Simulation summary

- the gas-phase dissociation LuH3⁻ → LuH2⁻ + H: ωB97M-V//ωB97X-D3(BJ) (remark: not checked against measurements) energy of dissociation at 0 K 2.90 eV
- the gas-phase dissociation TiCl3(OMe)⁺ → TiCl3 + OCH3⁺ (rearranged): ωB97M-V//ωB97X-D3(BJ) (remark: not checked against measurements; unsure, as CCSD(T) disagrees) energy of dissociation at 0 K 0.28 eV
- the gas-phase dissociation TiCl2(NH2)2⁻ → TiCl(NH2)2 + Cl⁻: ωB97M-V//ωB97X-D3(BJ) (remark: not checked against measurements; unsure, as CCSD(T) disagrees) energy of dissociation at 0 K 2.24 eV
- gas-phase dissociation Zn(NEtMe)⁺ → Zn + NEtMe⁺ (rearranged): ωB97M-V//ωB97X-D3(BJ) (remark: not checked against measurements; the ion is at best metastable) energy of dissociation at 0 K -1.65 eV
- gas-phase elimination of atomic chlorine from SiFCl3⁺ yielding SiFCl2⁺: ωB97M-V//ωB97X-D3(BJ) (remark: not checked against measurements) energy of dissociation at 0 K 1.29 eV
- gas-phase dissociation InCl2(NMe3)⁻ → InCl2⁻ + NMe3: ωB97M-V//ωB97X-D3(BJ) (remark: not checked against measurements) energy of dissociation at 0 K 0.47 eV
- the gas-phase dissociation CoOBr2⁺ (rearranged) → CoBr2⁺ + O: ωB97M-V//ωB97X-D3(BJ) (remark: not checked against measurements; unsure, as CCSD(T) disagrees; a ground state's spin is unsure) energy of dissociation at 0 K 2.78 eV
- gas-phase dissociation CF3CH=CHCF3⁺ → CF3CHCHCF2 + F⁺, parent molecule: (E)-1,1,1,4,4,4-hexafluoro-2-butene: ωB97M-V//ωB97X-D3(BJ) (remark: not checked against measurements) energy of dissociation at 0 K 10.80 eV
- gas-phase elimination of atomic fluorine from BHFCl⁺ yielding BHCl⁺: ωB97M-V//ωB97X-D3(BJ) (remark: not checked against measurements) energy of dissociation at 0 K 2.79 eV
- the gas-phase dissociation ZrH3(SH)⁻ → ZrH2(SH) + H⁻: ωB97M-V//ωB97X-D3(BJ) (remark: not checked against measurements) energy of dissociation at 0 K 3.51 eV
- fragmentation pathway [NH2OH]⁺ → HONH + [H]⁺ (gas phase), parent molecule: hydroxylamine: ωB97M-V//ωB97X-D3(BJ) (remark: not checked against measurements) energy of dissociation at 0 K 7.95 eV
- gas-phase fragmentation Hf(SH)⁺ → SH⁺ + Hf: ωB97M-V//ωB97X-D3(BJ) (remark: not checked against measurements; spin-contaminated; an atom's spin-orbit lowering may be too small) energy of dissociation at 0 K 7.47 eV
- gas-phase dissociation BMe2(OAc)⁻ → BMe(OAc)⁻ + CH3: ωB97M-V//ωB97X-D3(BJ) (remark: not checked against measurements; the ion is at best metastable; a dipole-bound anion wouldn't show in this basis) energy of dissociation at 0 K 2.47 eV
- the gas-phase dissociation ReO2(OMe)⁺ → ReO2⁺ + OCH3: ωB97M-V//ωB97X-D3(BJ) (remark: not checked against measurements; a ground state's spin is unsure) energy of dissociation at 0 K 5.00 eV
- gas-phase reaction GeFCl⁻ → GeCl + F⁻: ωB97M-V//ωB97X-D3(BJ) (remark: not checked against measurements) energy of dissociation at 0 K 3.19 eV
- gas-phase dissociation Pt(MeCp)Me3⁻ (rearranged) → Pt(MeCp)Me2 + CH3⁻: ωB97M-V//ωB97X-D3(BJ) (remark: not checked against measurements) energy of dissociation at 0 K 2.40 eV